{"compound": "As31Se52Te17 glass", "method": "r2SCAN+rVV10", "remark": "a learned potential made the glass", "electronic dielectric constant": 10.4, "static dielectric constant": 16.9}
{"compound": "amorphous Sn79Ga13In8 oxide", "method": "r2SCAN+rVV10", "remark": "a learned potential made the glass", "electronic dielectric constant": 4.29, "static dielectric constant": 15.9}
{"compound": "As17Sb27Se6Te50 glass", "method": "r2SCAN+rVV10", "remark": "a learned potential made the glass", "electronic dielectric constant": 19.3, "static dielectric constant": 51.3}
{"compound": "Si0.5B0.25Li0.25O1.5 glass", "method": "r2SCAN+rVV10", "remark": "a learned potential made the glass", "electronic dielectric constant": 2.27, "static dielectric constant": 5.29}
{"compound": "Zn0.66W0.18Mg0.09Ga0.07O1.395 glass", "method": "r2SCAN+rVV10", "remark": "a learned potential made the glass", "electronic dielectric constant": 3.86, "static dielectric constant": 13.1}
{"compound": "Ti0.62Nb0.23Sc0.1Zr0.05O2.065 glass", "method": "r2SCAN+rVV10", "remark": "a learned potential made the glass", "electronic dielectric constant": 5.25, "static dielectric constant": 30.2}
{"compound": "Hf0.92Al0.08O1.96 glass", "method": "r2SCAN+rVV10", "remark": "a learned potential made the glass", "electronic dielectric constant": 4.25, "static dielectric constant": 19.3}
{"compound": "Ge49S37Se14 glass", "method": "r2SCAN+rVV10", "remark": "a learned potential made the glass", "electronic dielectric constant": 10.2, "static dielectric constant": 23.0}
{"compound": "B66C8N26 glass (3.087 g/cm3)", "method": "r2SCAN+rVV10", "remark": "a learned potential made the glass; the glass is under strong stress", "electronic dielectric constant": 10.1, "static dielectric constant": 15.6}
{"compound": "Nb0.67Ti0.2Pb0.13O2.205 glass", "method": "r2SCAN+rVV10", "remark": "a learned potential made the glass", "electronic dielectric constant": 4.67, "static dielectric constant": 26.2}
{"compound": "amorphous Si50Ca27B14Y9 oxynitride with 39% N", "method": "r2SCAN+rVV10", "remark": "a learned potential made the glass", "electronic dielectric constant": 3.23, "static dielectric constant": 9.83}
{"compound": "amorphous Si76H24 at 2.129 g/cm³", "method": "r2SCAN+rVV10", "remark": "a learned potential made the glass", "electronic dielectric constant": 14.0, "static dielectric constant": 15.4}
{"compound": "As19S73Te8 glass", "method": "r2SCAN+rVV10", "remark": "a learned potential made the glass", "electronic dielectric constant": 6.36, "static dielectric constant": 8.93}
{"compound": "Al0.87Mg0.13O1.435 glass", "method": "r2SCAN+rVV10", "remark": "a learned potential made the glass", "electronic dielectric constant": 2.78, "static dielectric constant": 8.48}
{"compound": "Zr0.37La0.36Hf0.27OxNy glass (N/(N+O) = 0.3)", "method": "r2SCAN+rVV10", "remark": "a learned potential made the glass", "electronic dielectric constant": 5.32, "static dielectric constant": 26.3}
{"compound": "amorphous Ge34Se42Te24", "method": "r2SCAN+rVV10", "remark": "a learned potential made the glass", "electronic dielectric constant": 9.01, "static dielectric constant": 13.5}
{"compound": "Al0.75Ti0.25O1.625 glass", "method": "r2SCAN+rVV10", "remark": "a learned potential made the glass", "electronic dielectric constant": 3.51, "static dielectric constant": 12.9}
{"compound": "amorphous Hf73Lu16Al11 oxide", "method": "r2SCAN+rVV10", "remark": "a learned potential made the glass", "electronic dielectric constant": 4.15, "static dielectric constant": 17.9}
{"compound": "Si0.52Y0.29K0.13Ca0.06O1.6 glass", "method": "r2SCAN+rVV10", "remark": "a learned potential made the glass", "electronic dielectric constant": 2.72, "static dielectric constant": 9.02}
{"compound": "Hf0.5La0.39Si0.11OxNy glass (N/(N+O) = 0.13)", "method": "r2SCAN+rVV10", "remark": "a learned potential made the glass", "electronic dielectric constant": 4.38, "static dielectric constant": 20.6}
{"compound": "Al0.68Mg0.23Si0.09O1.43 glass", "method": "r2SCAN+rVV10", "remark": "a learned potential made the glass", "electronic dielectric constant": 2.75, "static dielectric constant": 8.47}
{"compound": "Si0.87B0.13OxNy glass (N/(N+O) = 0.23)", "method": "r2SCAN+rVV10", "remark": "a learned potential made the glass", "electronic dielectric constant": 2.48, "static dielectric constant": 4.52}
{"compound": "Al0.52Ca0.35Si0.13O1.39 glass", "method": "r2SCAN+rVV10", "remark": "a learned potential made the glass", "electronic dielectric constant": 2.77, "static dielectric constant": 9.03}
{"compound": "Si0.51B0.27Ca0.22O1.645 glass", "method": "r2SCAN+rVV10", "remark": "a learned potential made the glass", "electronic dielectric constant": 2.41, "static dielectric constant": 5.82}
{"compound": "amorphous B52P22Al18Li8 oxide", "method": "r2SCAN+rVV10", "remark": "a learned potential made the glass", "electronic dielectric constant": 2.27, "static dielectric constant": 4.54}
{"compound": "amorphous Al43Mg23Si18B16 oxynitride with 47% N", "method": "r2SCAN+rVV10", "remark": "a learned potential made the glass", "electronic dielectric constant": 3.26, "static dielectric constant": 8.48}
{"compound": "amorphous B63Sr37 oxide", "method": "r2SCAN+rVV10", "remark": "a learned potential made the glass", "electronic dielectric constant": 2.65, "static dielectric constant": 8.11}
{"compound": "Zn0.65Zr0.28Ga0.07O1.315 glass", "method": "r2SCAN+rVV10", "remark": "a learned potential made the glass", "electronic dielectric constant": 4.27, "static dielectric constant": 17.6}
{"compound": "Zn0.67Al0.33O1.165 glass", "method": "r2SCAN+rVV10", "remark": "a learned potential made the glass", "electronic dielectric constant": 3.42, "static dielectric constant": 11.3}
{"compound": "Si0.58Al0.33Sr0.09OxNy glass (N/(N+O) = 0.27)", "method": "r2SCAN+rVV10", "remark": "a learned potential made the glass", "electronic dielectric constant": 2.91, "static dielectric constant": 7.90}
{"compound": "amorphous In88Sn12 oxide", "method": "r2SCAN+rVV10", "remark": "a learned potential made the glass", "electronic dielectric constant": 4.48, "static dielectric constant": 16.4}
{"compound": "Si0.71B0.29O1.855 glass", "method": "r2SCAN+rVV10", "remark": "a learned potential made the glass; the cells have voids", "electronic dielectric constant": 2.13, "static dielectric constant": 3.68}